Computed values

* SnMe(NMe2)3 adsorbed on α-cristobalite SiO2(101) with 4.9 single silanols per nm², molecular adsorption, coverage 0.61 nm⁻²: r2SCAN+rVV10 shortest hydrogen bond (O-H···N, from the surface's H to the acceptor) 1.64 Å, largest change in Sn-N bond length on adsorption 0.033 Å, largest change in C-N bond length on adsorption 0.021 Å, largest change in Sn-C bond length on adsorption 0.012 Å